## PbAu$_2$BaO$_4$ [#12], biaxial ε$_∥$ = -0.75%, (001) plane
MACE-MPA-0 (machine-learned potential) results
average volume per atom: 19.9 A^3/atom

## HfZrW2Mo2 [Imm2]
LDA results
DOS near E$_F$ (about ±0.2 eV): 0.483 states/eV per atom

## Ru$_5$Ta$_3$B$_2$ [#127], -3.6% uniaxial deformation along [110]
PBE results
average volume per atom: 13.2 A^3/atom

## ordered HfS$_{0.5}$Se$_{1.5}$ [#5]
MACE-MPA-0 (machine-learned potential) results
remark: without LO-TO splitting
maximum zone-center phonon frequency (no LO-TO splitting): 350 cm^-1